Calculated properties

At the r²SCAN-D4/SMD//B3LYP-D4 level, the formation of Si(OH)(OSiH3)2(OP(O)(OH)2) and H2O from H3PO4 and Si(OH)2(OSiH3)2 in water (in pure water, 1 M undissociated molecules, continuum solvation only) (remark: checked against only a few measurements) shows a ΔG at 25 °C of 6.6 kJ/mol.